First-principles data

Calculations on C40 NbSi2 in P6222 with r2SCAN yield an a-axis length of 4.793 angstrom and a c of 6.576 angstrom. Measurements on it find a = 4.78, c = 6.56 Å (hexagonal).

With PBEsol, we obtain for SrHfO3 in Pnma an a-axis length of 5.766 angstrom, a unit cell dimension b of 8.114 angstrom and a c of 5.735 angstrom. When it is measured, a = 4.069 Å (perovskite, pseudocubic one-formula cell, on the paper's own axes).

With r2SCAN, we obtain for the Cd_In defect (next to 2 As and 2 P) in In3Ga3PAs5 in Pmm2 (1/6 substitution) an a-axis length of 4.120 angstrom, a unit cell dimension b of 12.24 angstrom, a c of 5.943 angstrom, a doped-site bond distance d_avg, averaged over the 4 nearest neighbours of 2.584 angstrom and an atomic volume change ΔΩ/Ω_0 of -0.125 %.

With rev-vdW-DF2, we obtain for CdFeCl4 in C2/m an a-axis length of 11.73 angstrom, a unit cell dimension b of 3.652 angstrom, a c of 6.514 angstrom, a D_calc of 3.760 g/cc, an average nearest-neighbor distance of 2.506 angstrom and a conventional unit cell angle β of 100.9 degrees.